Calculations on rhombohedral Mg1 Ni9 Y2 (R3m, #160) with SevenNet-0 (machine-learned potential) yield an elastic constant C44 of 48.25 GPa, a ν (Hill average) of 0.336, a polycrystalline longitudinal sound velocity of 5.311 km/s, a vt (polycrystal) of 2.643 km/s and a θD^el of 367.3 K.
With SCAN+rVV10, we obtain for tetragonal Cs1 K2 O2 Rh1 (I4/mmm, #139) a magnetization M of 0.33 μB/atom.
Calculations on tetragonal Ga2 Hf1 Hg1 (P4/mmm, #123) with MACE-MPA-0 (machine-learned potential) (remark: without LO-TO splitting) yield a highest-frequency Γ mode without LO–TO splitting of 166 cm-1.
Calculations on Ba3ZrTi2O9 (Amm2) (-1% biaxial strain in the (001) plane) with rigid-ion Morse (force field) (remark: doubtful) yield a strain energy per atom of 3.020 meV atom⁻¹ and an average in-plane stress (tensile positive) of -3.639 GPa.
Calculations on CdI2-type HfSe2 (+4.5% uniaxial strain along [1-100], other dimensions held) with rev-vdW-DF2 yield a harmonic mean of the directional hole effective masses of 0.322 m0 and a longitudinal stress in uniaxial tension (+) or compression (−) of 4.797 GPa.
With SCAN, we obtain for a two-dimensional (2D) nanosheet of Hg6 S3 Se2 Te1 (+0.8% biaxial strain in its plane) a CBM effective mass of 0.22 m0.
With r²SCAN, we obtain for orthorhombic S1 Se1 U1 (Pnma, #62) (remark: doubtful: so small a gap may close between the k-points) a calculated VBM–CBM gap of 0.04 eV.
Calculations on triclinic C8H6BrN3O2 (P-1, #2) (+2.4% biaxial strain in the (001) plane, other dimensions held) with r2SCAN+rVV10 yield a harmonic mean of the directional hole effective masses of 2.590 m0, a strain energy per atom of 1.252 meV atom⁻¹ and an average in-plane stress (tensile positive) of 0.717 GPa.
With MACE-MPA-0 (machine-learned potential), we obtain for rhombohedral Pt5 Rh3 (R-3m, #166) a formation energy from the elements of 0.00 eV per atom.
With PBEsol, we obtain for rhombohedral LaAlO3 (R-3c) a median optical transition energy of 8.832 eV.
With r²SCAN, we obtain for rhombohedral Al3 Ga1 N4 (R3m, #160) a volume per atom of 10.7 Å³/atom.
With PET-OMAD-S (machine-learned potential), we obtain for orthorhombic Mg1 Se3 Te1 Zn3 (Imm2, #44) an incompressibility of 53 GPa.